With DD-r2SCAN, we obtain for Hf-site W in monoclinic HfO$_{2}$ (space group P2$_{1}$/c) (spin state with total moment 2 μB for defect charge 0 and 3 μB for defect charge -1) a generalised configuration coordinate offset ΔQ between the 0 and -1 charge states of 3.72 amu^½ Å and a ΔR$_{max}$ between charge states 0 and -1 of 0.33 Å.
With r2SCAN, we obtain for Si-site Mg in α-quartz SiO$_{2}$ (space group P3$_{2}$21) (spin state with total moment 1 μB for defect charge -1 and 0 μB for defect charge -2) a generalised configuration coordinate offset ΔQ between the -1 and -2 charge states of 1.41 amu^½ Å and a ΔR$_{max}$ between charge states -1 and -2 of 0.09 Å.
Calculations on a Ge substitutional next to a vacancy in diamond cubic Si (space group Fd$\bar{3}$m) (spin state with total moment 0 μB for defect charge +2 and 1 μB for defect charge +1) with r2SCAN (remark: one charge would lose its carrier to a band) yield a generalised configuration coordinate offset ΔQ between the +2 and +1 charge states of 1.92 amu^½ Å and a ΔR$_{max}$ between charge states +2 and +1 of 0.16 Å.
With HISS, we obtain for Ag on Si's site in β-Si3N4 (space group P63/m) (net spin 3 μB at charge 0 and 2 μB at charge -1) a generalised configuration coordinate offset ΔQ between the 0 and -1 charge states of 0.91 amu^½ Å and a ΔR$_{max}$ between charge states 0 and -1 of 0.08 Å.